Task: estimate the PET-MAD-S 1.6 (machine-learned potential) result for ZrSc5AlAs2 (Amm2).
Answer: lowest optical-branch frequency at the BZ center (negative for an imaginary mode) 92.54 cm^-1